DFT results

KLaAg6Sc3SbO12 (P312) | TASK | computed TASK band gap indirectness (E<sub>dir</sub> − E<sub>g</sub>) 0.00 eV
ZnP2S6 (I-42d) | TASK | computed TASK band gap indirectness (E<sub>dir</sub> − E<sub>g</sub>) 0.10 eV